Calculated properties

formula & symmetry & system & functional & remark & result & measured \\
\hline
V2HfB6 & P6/mmm, No. 191 & - & HSE12 & - & density of states within about 0.2 eV of the Fermi level 0.238 states/eV per atom; shear modulus (Hill average) 255.2 GPa; Young's modulus (Hill average) 593.4 GPa; elastic constant C11 699.3 GPa; elastic constant C12 95.73 GPa; elastic constant C13 142.8 GPa & - \\
PtTa5 & Cmmm, No. 65 & - & AM05 & - & density of states within about 0.2 eV of the Fermi level 0.698 states/eV per atom & - \\
ZnCa3O4 & Pm-3m, No. 221 & - & rigid-ion Morse (force field) & - & bulk modulus 125 GPa & - \\
In2Ca2S5 & P-3m1, No. 164 & ε_biax = -0.8% in the (0001) plane & HSE06+D3 & - & strain normal to the (0001) plane 0.622 % & - \\
Co2VTiP2 & P-4m2, No. 115 & - & r2SCAN+rVV10 & - & density of states within about 0.2 eV of the Fermi level 0.484 states/eV per atom; spin polarisation near the Fermi level 87.37 %; largest spin moment on one atom 1.081 μB & - \\
HgCd5S3Se3 & P3m1 & - & GW (G0W0 from r2SCAN) & - & theoretical smallest direct gap 1.208 eV & - \\
AlGaHgTe2SSe & P1, No. 1 & - & optB86b-vdW & doubtful: it includes the strain energy of another functional's geometry & energy of formation -0.48 eV per atom & - \\
MgAgAuY & F-43m, No. 216 & - & PBEsol & doubtful: two programs disagree under PBEsol & electron-phonon coupling constant λ 0.573 & - \\
TaNbMo4 & P-3m1 & - & GAM & - & volume 16.5 Å³ per atom & - \\
Bi2Na2O2SSe & P4mm, No. 99 & under uniaxial strain of +0.75% in the [001] direction & DD-RSH-CAM & - & theoretical smallest direct gap 2.374 eV & - \\
L12 FeNi3 & - & under uniaxial strain of -2% in the [110] direction & LDA & - & density of states within about 0.2 eV of the Fermi level 0.846 states/eV per atom; mean Fermi velocity 2.597 10⁵ m/s; spin polarisation near the Fermi level -62.82 %; largest spin moment on one atom 2.701 μB; energy relative to the unstrained cell 4.464 meV/atom; uniaxial stress, positive in tension -7.059 GPa & unstrained FeNi3 (Pm-3m): ordered moment 3 μB (for Fe, ordered alloy, approximate value, neutron scattering) \\
BeMg3Te4 & P-43m, No. 215 & - & HSE06 & without LO-TO splitting & top optical phonon 404 cm⁻¹ & - \\